| crystal | system | functional | remark | initial-state Y 3d binding-energy shift from the perfect crystal (one atom 2.7 Å from the defect's centre, the 3rd highest in value of 3 sorts there) [eV] | initial-state Y 3d binding-energy shift from the perfect crystal (one atom 2.7 Å from the defect's centre, the 2nd highest in value of 3 sorts there) [eV] | initial-state Y 3d binding-energy shift from the perfect crystal (one atom 2.7 Å from the defect's centre, the highest in value of 3 sorts there) [eV] | initial-state Y 3d binding-energy shift from the perfect crystal (one atom 3.7 Å from the defect's centre) [eV] | initial-state Y 3d binding-energy shift from the perfect crystal (one atom 3.9 Å from the defect's centre) [eV] | initial-state Y 3d binding-energy shift from the perfect crystal (one atom 4.3 Å from the defect's centre, the lower in value of 2 sorts there) [eV] |
|---|---|---|---|---|---|---|---|---|---|
| cubic yttrium sesquioxide | fluorine incorporated on the oxygen sublattice next to silicon incorporated on the yttrium sublattice, Y site (6 × O, 2.25–2.33 Å), q = -2 | r²SCAN | such values missed their lab check, which had only other elements | -0.44 | -0.36 | -0.24 | -0.62 | -0.52 | -0.82 |